DFT results

We ran r2SCAN+rVV10 on C10H26O6P2Sn (space group P-1) and found that its elastic stiffness C45 is 2.2 GPa, its elastic stiffness C46 is 1.1 GPa and its elastic stiffness C56 is 1.4 GPa.
We ran r2SCAN meta-GGA on TaZr3C4 (space group Cmmm) and found that its elastic stiffness C44 is 187 GPa, its elastic stiffness C55 is 211 GPa and its elastic stiffness C66 is 188 GPa.
When BaSrHfZrO6 (space group F-43m) is calculated with r2SCAN meta-GGA, the elastic stiffness C11 is 318 GPa, the elastic stiffness C12 is 82.4 GPa and the elastic stiffness C44 is 88.2 GPa.
We ran r2SCAN+U on CoMgO2 (space group P2_1/m) and found that its elastic stiffness C11 is 334 GPa, its elastic stiffness C12 is 104 GPa, its elastic stiffness C13 is 106 GPa, its elastic stiffness C22 is 317 GPa, its elastic stiffness C23 is 111 GPa and its elastic stiffness C33 is 318 GPa.
When Ti2MgSi4O12 (space group P1) is calculated with r2SCAN+U, the elastic stiffness C44 is 48.1 GPa, the elastic stiffness C55 is 66.7 GPa, the elastic stiffness C66 is 60.6 GPa, the elastic stiffness C14 is 4.9 GPa, the elastic stiffness C15 is -15.9 GPa and the elastic stiffness C16 is -7.0 GPa.
We ran r2SCAN meta-GGA on Cu3Mo2O8(OH)2 (space group P21/c) and found that its elastic stiffness C46 is 3.8 GPa.
When ordered CaGa0.75Al0.25 (space group Pmm2) is calculated with r2SCAN meta-GGA, the elastic stiffness C11 is 35.9 GPa, the elastic stiffness C12 is 28.2 GPa, the elastic stiffness C13 is 27.0 GPa, the elastic stiffness C22 is 97.7 GPa, the elastic stiffness C23 is 22.9 GPa and the elastic stiffness C33 is 78.6 GPa.
We ran r2SCAN meta-GGA on CuRu3Hf4 (space group Pmmm) and found that its elastic stiffness C44 is 42.8 GPa, its elastic stiffness C55 is 78.9 GPa and its elastic stiffness C66 is 79.9 GPa.
When Y5ZrRu6 (space group Immm) is calculated with r2SCAN meta-GGA, the elastic stiffness C44 is 43.0 GPa, the elastic stiffness C55 is 81.8 GPa and the elastic stiffness C66 is 42.8 GPa.
When Sc8CO3S3 (space group R-3m) is calculated with r2SCAN meta-GGA, the elastic stiffness C11 is 241 GPa, the elastic stiffness C12 is 69.6 GPa, the elastic stiffness C13 is 69.6 GPa, the elastic stiffness C33 is 223 GPa, the elastic stiffness C44 is 87.1 GPa and the elastic stiffness C14 is -7.1 GPa.
We ran r2SCAN meta-GGA on CeSrRb2O4 (space group P2/m) and found that its elastic stiffness C11 is 144 GPa, its elastic stiffness C12 is 47.1 GPa, its elastic stiffness C13 is 31.8 GPa, its elastic stiffness C22 is 151 GPa, its elastic stiffness C23 is 34.9 GPa and its elastic stiffness C33 is 116 GPa.
We ran r2SCAN meta-GGA on Au2Y3Ca (space group Pmc2_1) and found that its elastic stiffness C11 is 93.1 GPa, its elastic stiffness C12 is 49.9 GPa, its elastic stiffness C13 is 43.6 GPa, its elastic stiffness C22 is 98.5 GPa, its elastic stiffness C23 is 49.9 GPa and its elastic stiffness C33 is 73.7 GPa.
When AlGa2Te3 (space group C2/m) is calculated with r2SCAN+rVV10, the elastic stiffness C46 is 8.6 GPa.
We ran r2SCAN meta-GGA on Bi4MnS7 (space group C2/m) and found that its elastic stiffness C46 is 1.3 GPa.
We ran r2SCAN+rVV10 on In2MnSe2S2 (space group C2) and found that its elastic stiffness C44 is 25.0 GPa, its elastic stiffness C55 is 8.4 GPa, its elastic stiffness C66 is 24.3 GPa, its elastic stiffness C15 is -0.9 GPa, its elastic stiffness C25 is -0.3 GPa and its elastic stiffness C35 is 0.6 GPa.
We ran r2SCAN+rVV10 on La6Co2Rh (space group P-31m) and found that its elastic stiffness C11 is 44.8 GPa, its elastic stiffness C12 is 20.1 GPa, its elastic stiffness C13 is 11.4 GPa, its elastic stiffness C33 is 23.7 GPa, its elastic stiffness C44 is 3.3 GPa and its elastic stiffness C15 is 3.3 GPa.
When Ti5MgN6 (space group C2/m) is calculated with r2SCAN meta-GGA, the elastic stiffness C11 is 541 GPa, the elastic stiffness C12 is 136 GPa, the elastic stiffness C13 is 140 GPa, the elastic stiffness C22 is 546 GPa, the elastic stiffness C23 is 152 GPa and the elastic stiffness C33 is 529 GPa.
When rock-salt LaTe (space group Fm-3m) is calculated with r2SCAN+rVV10, the elastic stiffness C11 is 155 GPa, the elastic stiffness C12 is 13.8 GPa and the elastic stiffness C44 is 9.2 GPa.
When PtNi3Ca2 (space group R-3m) is calculated with r2SCAN meta-GGA, the elastic stiffness C11 is 178 GPa, the elastic stiffness C12 is 75.4 GPa, the elastic stiffness C13 is 79.7 GPa, the elastic stiffness C33 is 189 GPa, the elastic stiffness C44 is 51.0 GPa and the elastic stiffness C14 is 10.2 GPa.
We ran r2SCAN meta-GGA on Zr2S3 (space group R-3) and found that its elastic stiffness C15 is 3.1 GPa.
When Au2Cu3Pt2 (space group C2/m) is calculated with r2SCAN meta-GGA, the elastic stiffness C11 is 218 GPa, the elastic stiffness C12 is 159 GPa, the elastic stiffness C13 is 160 GPa, the elastic stiffness C22 is 264 GPa, the elastic stiffness C23 is 131 GPa and the elastic stiffness C33 is 278 GPa.
We ran r2SCAN meta-GGA on Cr4FeAgSe8 (space group F-43m) and found that its elastic stiffness C11 is 105 GPa, its elastic stiffness C12 is 58.7 GPa and its elastic stiffness C44 is 32.1 GPa.
When Co5SiB2 (space group I4/mcm) is calculated with r2SCAN meta-GGA, the elastic stiffness C11 is 355 GPa, the elastic stiffness C12 is 233 GPa, the elastic stiffness C13 is 179 GPa, the elastic stiffness C33 is 335 GPa, the elastic stiffness C44 is 144 GPa and the elastic stiffness C66 is 98.9 GPa.
We ran r2SCAN+rVV10 on InMgTlCl6 (space group P-31c) and found that its elastic stiffness C11 is 48.0 GPa, its elastic stiffness C12 is 23.6 GPa, its elastic stiffness C13 is 17.7 GPa, its elastic stiffness C33 is 20.3 GPa, its elastic stiffness C44 is 10.3 GPa and its elastic stiffness C15 is 5.8 GPa.
We ran r2SCAN meta-GGA on Sc6SiAs2S3 (space group C2/m) and found that its elastic stiffness C11 is 201 GPa, its elastic stiffness C12 is 38.7 GPa, its elastic stiffness C13 is 37.7 GPa, its elastic stiffness C22 is 173 GPa, its elastic stiffness C23 is 69.2 GPa and its elastic stiffness C33 is 173 GPa.
We ran r2SCAN+rVV10 on C6H6ClCuNO3 (space group P-1) and found that its elastic stiffness C44 is 43.7 GPa, its elastic stiffness C55 is 7.4 GPa, its elastic stiffness C66 is 6.7 GPa, its elastic stiffness C14 is -11.3 GPa, its elastic stiffness C15 is -0.1 GPa and its elastic stiffness C16 is 4.2 GPa.
When IrY6O12 (space group R-3) is calculated with r2SCAN meta-GGA, the elastic stiffness C11 is 246 GPa, the elastic stiffness C12 is 122 GPa, the elastic stiffness C13 is 100 GPa, the elastic stiffness C33 is 259 GPa, the elastic stiffness C44 is 78.5 GPa and the elastic stiffness C14 is -4.4 GPa.
We ran r2SCAN meta-GGA on PtIr2RhLa6 (space group R3) and found that its elastic stiffness C15 is -1.5 GPa.
When Sn4Ni15Zr (space group P4/mmm) is calculated with r2SCAN meta-GGA, the elastic stiffness C11 is 266 GPa, the elastic stiffness C12 is 149 GPa, the elastic stiffness C13 is 146 GPa, the elastic stiffness C33 is 267 GPa, the elastic stiffness C44 is 111 GPa and the elastic stiffness C66 is 106 GPa.
We ran r2SCAN meta-GGA on Al4Mn5V (space group P4/mmm) and found that its elastic stiffness C11 is 123 GPa, its elastic stiffness C12 is 78.5 GPa, its elastic stiffness C13 is 71.3 GPa, its elastic stiffness C33 is 129 GPa, its elastic stiffness C44 is 116 GPa and its elastic stiffness C66 is 114 GPa.
We ran r2SCAN meta-GGA on PrAl3(BO3)4 (space group C2/c) and found that its elastic stiffness C44 is 73.9 GPa, its elastic stiffness C55 is 104 GPa, its elastic stiffness C66 is 108 GPa, its elastic stiffness C15 is 28.4 GPa, its elastic stiffness C25 is 46.7 GPa and its elastic stiffness C35 is 37.3 GPa.
We ran r2SCAN meta-GGA on BaAgSe2O8 (space group P-1) and found that its elastic stiffness C24 is 3.7 GPa, its elastic stiffness C25 is -3.3 GPa, its elastic stiffness C26 is 0.7 GPa, its elastic stiffness C34 is -12.0 GPa, its elastic stiffness C35 is -2.4 GPa and its elastic stiffness C36 is 0.9 GPa.